DFT results

Task: estimate the DFT-r2SCAN result for CuAl2-type In$_{2}$Cu (+4.5% [001]/[100] shear strain) (remark: without LO-TO splitting).
Answer: highest Γ-point phonon frequency 167 1/cm

Q: What does SG4 give for Sc$_{2}$AsSe (space group C2/m, no. 12)?
A: The atomic volume is 20 Å³ per atom.

Task: estimate the PET-OMat-S (machine-learned potential) result for BeZn$_{3}$S$_{4}$ (space group I$\bar{4}$2m, no. 121).
Answer: bulk modulus 75 GPa

Q: What does optB88-vdW give for Ca4TeSe3 (space group R-3m)?
A: The softest optical mode frequency at q = 0 (negative if unstable) is 67.99 1/cm.

Task: estimate the DFT-PBEsol result for K$_{2}$AcYSe$_{4}$ (space group P2/m, no. 10).
Answer: softest optical mode frequency at q = 0 (negative if unstable) 56.12 1/cm, mean clamped-ion dielectric constant 5.395 and long-wavelength index of refraction (isotropic average) 2.323

Q: What does PET-OMat-S (machine-learned potential) give for ScMo$_{2}$B$_{6}$ (space group P6/mmm, no. 191) (remark: without LO-TO splitting)?
A: The highest Γ-point phonon frequency is 868 1/cm.

Task: estimate the rigid-ion Morse (force field) result for SiGeO$_{4}$ (space group P1, no. 1) ((100) in-plane biaxial strain of +1%, no out-of-plane cell relaxation) (remark: doubtful).
Answer: E$_{strained}$ − E$_{unstrained}$ 1.235 meV atom⁻¹ and direction-averaged in-plane stress σ$_{ip}$ (positive for tension) 1.424 GPa

Task: estimate the DFT (LDA) result for SiP (space group R3m) (remark: doubtful: it includes the strain energy of another functional's geometry).
Answer: E$_{form}$ -0.1 eV atom⁻¹
Experimentally, SiP (Cmc21) has a formation enthalpy of -61.9 kJ/mol (298 K).

Q: What does DFT-HSE06 give for ScIn$_{2}$AlO$_{6}$ (space group C2/m, no. 12)?
A: The CBM effective mass is 0.33 mₑ.

Q: What does r²SCAN+D3(BJ)-ATM give for Sr$_{3}$CaSn$_{2}$O$_{8}$ (space group Pm, no. 6)?
A: The low-frequency dielectric constant is 12.

Q: What does DFT-PBEsol give for V$_{2}$WTi$_{2}$ (space group R$\bar{3}$m, no. 166)?
A: The atomic volume is 15 Å³ per atom.

Q: What does DFT-r2SCAN give for Be3HgTe4 (space group P-43m) (+3% biaxial strain in the (110) plane) (remark: doubtful)?
A: The mean clamped-ion dielectric constant is 8.183 and the long-wavelength index of refraction (isotropic average) is 2.861.

Task: estimate the N12 result for CaAlSi (space group P4/nmm, no. 129).
Answer: C$_{33}$ 109.2 GPa, C$_{44}$ 45.22 GPa, Voigt-Reuss-Hill Poisson ratio ν$_{VRH}$ 0.228, v$_{L}$ (polycrystal) 6.637 km/s, polycrystalline shear wave velocity 3.940 km/s and Debye temperature from elastic constants 479.3 K

Q: What does BEEF-vdW give for PF$_{3}$ (space group Ama2, no. 40)?
A: The softest optical mode frequency at q = 0 (negative if unstable) is 41.55 1/cm.

Task: estimate the WC result for monoclinic Ga$_{2}$S$_{3}$ (space group Cc, no. 9) (biaxially strained by +1.2% in the (001) plane).
Answer: calculated minimum direct energy gap 1.660 eV
Experimentally, unstrained Ga2S3 (Cc) has a band gap of 3.2 eV.

Q: What does MVS give for Ba$_{3}$Hf$_{2}$O$_{7}$ (space group I4/mmm, no. 139) ((100) in-plane biaxial strain of +1.5%, no out-of-plane cell relaxation)?
A: The calculated band gap is 4.3 eV.